Q: What does r²SCAN+rVV10 give for amorphous Zn56Si24In12Ga8 oxide (remark: a learned potential made the glass)?
A: The minimum thermal conductivity κ_min at 300 K from the Cahill model is 0.96 W/(m·K), the Cahill-Pohl minimum thermal conductivity at high temperature is 1.1 W/(m·K), the longitudinal sound velocity v_l is 5.16 km s⁻¹ and the shear wave velocity is 2.65 km s⁻¹.

Task: estimate the r²SCAN+rVV10 result for amorphous Ga65Zn35 oxide (remark: a learned potential made the glass).
Answer: high-frequency relative permittivity (ε_∞) 3.70 and static dielectric constant 12.2

Q: What does r²SCAN+rVV10 give for melt-quenched amorphous Si29K8.7O62.3 (remark: a learned potential made the glass)?
A: The mean Z*_K is 1.16 e, the mean Z*_O is -1.60 e and the mean Z*_Si is 3.10 e.

Task: estimate the HSE06 result for interstitial Mg (Mg_{i}) in melt-quenched amorphous Y2O3 (remark: this method failed its lab check; a learned potential made the glass).
Answer: std. dev. of the +2/+1 charge transition level (above VBM, over sites) 0.25 eV, std. dev. of the +1/0 charge transition level (above VBM, over sites) 0.39 eV and std. dev. of the +2/0 charge transition level (above VBM, over sites) 0.28 eV